When adsorbed WCl5 on bare Pt(111) (coverage 0.94 per nm², intact) is calculated with rev-vdW-DF2, the shortest W_ads–Pt_surf bond distance is 2.52 Å.